{"compound": "Y2Cu7Al", "space_group": "P-4m2", "method": "PBEsol", "density of states within about 0.4 eV of the Fermi level [states/eV per atom]": 0.521}